B2 cobalt monoaluminide(110) surface, 12.1 Å film; EAM (force field); E_surf: 1.11 J/m^2
NbTiN₂(112̄0) surface (No. 156), 6.4 Å film; r²SCAN (remark: doubtful: it includes the strain energy of another functional's geometry); E_surf: 1.39 J/m^2
Ga₃AsBi₂(010) surface (No. 44), 19.4 Å film; GGA-PBEsol; E_surf: 0.42 J/m^2
InSe (Pnnm), (010) surface, 22.2 Å film; GGA-PBE; E_surf: 0.58 J/m^2
low cristobalite (silicon(IV) oxide), (001)-oriented surface, 10.7 Å film; CHGNet 0.3.0 (machine-learned potential); E_surf: 1.85 J/m^2 [experiment: SiO2 (amorphous): mean surface energy = 0.27 J/m² (surface enthalpy)]
NiAs-type zirconium monotelluride(112̄0) surface, 5.6 Å film; GGA-PBE; E_surf: 0.84 J/m^2
θ-Al2O3 (C2/m), (100) surface, 17.4 Å film; DFT-LDA (remark: doubtful: it includes the strain energy of another functional's geometry); E_surf: 1.18 J/m^2 [experiment: Al2O3 (phase not stated): mean surface energy = 0.905 J/m² (face)]
GaAlN₂(112̄0) surface (No. 156), 4.7 Å film; PET-MAD-S 1.6 (machine-learned potential); E_surf: 2.25 J/m^2
Rh₂Sn(010) surface (No. 62), 4.2 Å film; GGA-PBEsol; E_surf: 1.73 J/m^2
NbP₂ (niobium diphosphide) (No. 12), (100)-oriented surface, 3.9 Å film; PET-MAD-S 1.6 (machine-learned potential); E_surf: 2.14 J/m^2
In₂GaAs₃(100) surface (No. 119), 6.3 Å film; r²SCAN (remark: doubtful: it includes the strain energy of another functional's geometry); E_surf: 0.65 J/m^2
In₂BSb₃(100) surface (No. 44), 6.3 Å film; GGA-PBEsol; E_surf: 0.49 J/m^2
CoPt₂NiSi₂(112̄0) surface (No. 160), 7.7 Å film; GGA-PBEsol; E_surf: 2.15 J/m^2
WMo2 (Fmmm), (010) surface, 6.7 Å film; CHGNet 0.3.0 (machine-learned potential); E_surf: 2.07 J/m^2
CaAgP (P-62m), (10-10) surface, 6.0 Å film; PET-MAD-S 1.6+D3(BJ) (machine-learned potential); E_surf: 1.38 J/m^2
YAlO₃ (yttrium monoaluminate) (No. 167), (112̄0)-oriented surface, 8.0 Å film; r²SCAN; E_surf: 1.52 J/m^2
vacancy-ordered double perovskite Rb2PdCl6 (Fm-3m), (111) surface, 22.7 Å film; PET-OMAD-S (machine-learned potential); E_surf: 0.07 J/m^2
Ru₂GeSi(001) surface (No. 4), 14.5 Å film; r²SCAN (remark: doubtful: it includes the strain energy of another functional's geometry); E_surf: 2.32 J/m^2
Nb₂W₃(010) surface (No. 69), 4.5 Å film; GGA-PBE; E_surf: 2.76 J/m^2
VMoN₂(101̄0) surface (No. 164), 4.8 Å film; GGA-PBEsol; E_surf: 2.32 J/m^2
InBNSb (R3m), (11-20) surface, 9.0 Å film; DFT-LDA (remark: doubtful: it includes the strain energy of another functional's geometry); E_surf: 0.77 J/m^2
Cd3MgZn2O6 (P31m), (10-10) surface, 15.2 Å film; r2SCAN+D4 (remark: doubtful: it includes the strain energy of another functional's geometry); E_surf: 0.91 J/m^2
TiSiO₄ (titanium orthosilicate) (No. 65), (100)-oriented surface, 12.5 Å film; SevenNet-0 (machine-learned potential); E_surf: 0.59 J/m^2
MoReNi₄(100) surface (No. 12), 7.6 Å film; GGA-PBE; E_surf: 2.47 J/m^2
LaAsTe(010) surface (No. 62), 8.3 Å film; PBEsol+D3 (remark: doubtful: it includes the strain energy of another functional's geometry); E_surf: 1.17 J/m^2
C54 titanium disilicide(001) surface, 10.6 Å film; optB86b-vdW (remark: doubtful: it includes the strain energy of another functional's geometry); E_surf: 2.17 J/m^2
ilmenite-type sodium metaniobate(101̄1) surface, 13.3 Å film; MACE-MPA-0 (machine-learned potential); E_surf: 0.61 J/m^2
CsLiTeO₄(100) surface (No. 82), 9.1 Å film; PET-MAD-S 1.6+D3(BJ) (machine-learned potential); E_surf: 0.39 J/m^2
β-Ga2O3 (C2/m), (100) surface, 12.1 Å film; PET-OMat-S+D3(BJ) (machine-learned potential); E_surf: 0.73 J/m^2
fcc iridium(110) surface, 4.1 Å film; GGA-PBE; E_surf: 2.89 J/m^2
CoCuSi₂(010) surface (No. 26), 5.8 Å film; GGA-PBE; E_surf: 1.55 J/m^2
AgCrTe2 (P-3m1), (11-20) surface, 6.3 Å film; AM05 (remark: doubtful: it includes the strain energy of another functional's geometry); E_surf: 0.59 J/m^2